1. WFe2Al (space group P4/mmm), (110) surface, 12.1 Å film: DFT (r2SCAN) WF 4.8 eV
2. monoclinic Au4Cu2Zn3 (space group C2/m): hybrid DFT (HSE06) density of electronic states g(E) within roughly 0.2 eV on either side of the Fermi level 0.232 states/eV per atom
3. Ag3CuO2 (space group R-3m), Zn substituting for Cu, 1 in 4: DFT (r2SCAN) unit-cell parameter a 6.980 Å, c 7.216 Å, average of the 2 shortest interatomic distances from the doping site 1.818 Å, lattice volume change on a per-atom basis 2.008 %
4. Ti9Ta2Pd16 (space group Cm), close pair: HSE03 (remark: doubtful: it includes the strain energy of another functional's geometry) pair interaction energy (negative = attractive) -0.524 eV
5. cubic MgRhPdZn (space group F-43m), Cd_Mg defect, 1 of 8 replaced: r²SCAN+SOC substitutional energy 0.9 eV
6. orthorhombic Cu2HgSiSe4 (space group Pmn21), Fe_Cu defect, 1 of 8 replaced: CAM-B3LYP (remark: doubtful) calculated largest Eg near the Fermi energy 2.998 eV
7. trigonal NbW4CN4 (space group P3m1), As_N defect (site 2 of 4), 1 of 16 replaced: rev-vdW-DF2 (remark: doubtful: it includes the strain energy of another functional's geometry) substitutional energy 3.6 eV
8. monoclinic Ba2SiO2S2 (space group P21/m), Cl_S defect (5-fold site), 1 of 8 replaced: MN15-L total spin moment per cell 1 μ_B, largest local spin magnetic moment μ_spin 0.236 μ_B
9. hexagonal Na2AuSn3 (space group P63/mmc): r²SCAN+rVV10 E_f -0.3 eV per atom
10. rhombohedral Zr4Ti2NbN7 (space group R-3m), C_N defect (site 3 of 4), dopant: C, 14.3%: DFT (r2SCAN) density of electronic states g(E) within roughly 0.4 eV on either side of the Fermi level 0.360 states/eV per atom
11. IrO2 (space group Pa-3), C substituting for O, 1 in 16: DFT (PBEsol) substitutional energy 3.1 eV
12. tetragonal strontium titanium oxide (space group I4/mcm), Ir_Ti defect, 1 of 8 replaced: DFT (LDA) (remark: doubtful: it includes the strain energy of another functional's geometry) substitutional energy 7.7 eV
13. trigonal Ta3TiC2Sn2(11-20) surface (space group P3m1), slab thickness = 6.4 Å: DFT (PBEsol) WF 4.1 eV
14. Fe4Ge, slab cut parallel to the (110) plane, t ≈ 9 Å, outermost Fe atoms replaced with Os: DFT (PBEsol) WF 5.1 eV
15. orthorhombic Mg3PdAu (space group Cmcm): r²SCAN+rVV10 density of electronic states g(E) within roughly 0.2 eV on either side of the Fermi level 0.281 states/eV per atom
16. orthorhombic MnPt4Zn3 (space group Pmmm): r²SCAN+rVV10 E_f -0.7 eV per atom
17. Mg2HfPb (space group P4/mmm): DFT (r2SCAN) unit-cell parameter a 4.395 Å, c 4.497 Å, crystal density 8.303 g/cm^3, average nearest-neighbor distance 3.107 Å, Hf–neighbour distance averaged over the 12 closest atoms 3.132 Å
18. tetragonal Pt2AgS4 (space group I41/amd), Te_S defect, 1 of 16 replaced: rev-vdW-DF2 density of electronic states g(E) within roughly 0.4 eV on either side of the Fermi level 0.496 states/eV per atom
19. tetragonal disilicon carbide(110) surface (space group I41/amd), slab thickness = 5.7 Å: DFT (PBEsol) density of electronic states g(E) within roughly 0.2 eV on either side of the Fermi level 0.411 states/eV per atom
20. hexagonal Ta3AsP2(11-20) surface (space group P-6m2), slab thickness = 6.6 Å: hybrid DFT (HSE06) calculated minimum direct band gap 0.551 eV
21. orthorhombic ordered SnSe0.5Te0.5 (space group Pmm2): DFT (r2SCAN) cell volume per atom 31 A^3/atom
22. orthorhombic Gd3Pd3Cd2Sn (space group Amm2): hybrid DFT (HSE06) magnetization M 2.5 μ_B/atom
23. cubic PtSbTe(001) surface (space group P213), slab thickness = 13.1 Å: rMS-RPBEl density of electronic states g(E) within roughly 0.2 eV on either side of the Fermi level 0.356 states/eV per atom
24. monoclinic BaGaTaO5(010) surface (space group C2/c), slab thickness = 9.4 Å: r²SCAN+D3(BJ) (remark: doubtful: it includes the strain energy of another functional's geometry) surface energy γ 2.3 J/m^2